First-principles data

[HSE06 at r²SCAN's lattice] diamond cubic Si, Au-N pair (AuSi–NSi), charge state -1, Cs symmetry: ⟨d(N–Si)⟩ (defect N, 3 neighbors, 64-site cell, 1 k-point) = 1.847 Å